formula & case & method & remark & result \\
\hline
polar orthorhombic (Pca21) ZrO$_2$ with Yb on 6.25% of the cation sites and compensating vacancies on 1.56% of the O sites & stress-free boundary conditions, one quasirandom Zr$_{30}$Yb$_2$O$_{63}$ simulation cell, whole-cell polarization switching that swaps polar and spacer layers & r2SCAN+rVV10 & 4f levels left out & volume per cation site (at the transition state) 34.18 Å³; calculated band gap (at the transition state) 4.08 eV \\
non-crystalline In-Ga oxide of metal composition In:Ga = 1:1 & O atom (bonded to 1 In and 2 Ga; 3.58 Å from the defect) at an O vacancy holding one H (charge -1; as H on metal; the missing O was bonded to 3 In; nearest metals In at 1.7 Å, In at 1.9 Å, In at 2.4 Å, Ga at 3.4 Å and In at 3.4 Å) & HSE06 on r2SCAN geometries & such values missed their lab check; a learned potential made the glass; metals trap two of the electrons, and in HSE06 such forms are almost never as stable as charge +1 & quadrupole coupling C_Q of ¹⁷O -4.50 MHz \\
N-substituted o-ZrO$_2$ (Pca2₁, polar) with N on 3.12% of anion sites and compensating vacancies on 1.56% of O sites & Zr$_{32}$O$_{61}$N$_2$ cell, film with (001) orientation at 0% equibiaxial strain & DFT (PBEsol) & not checked against measurements & lattice constant a 5.252 Å; lattice constant b 5.054 Å; lattice constant c 5.089 Å \\
polar dissociation of an isolated WI$_6$ molecule to WI$_5$⁺ and I⁻ by electron impact & - & B2GP-PLYP-D3(BJ)//ωB97X-D3(BJ) & not checked against measurements; a ground state's spin is unsure; the neutral has a lower form & thermochemical threshold energy at 0 K 5.68 eV \\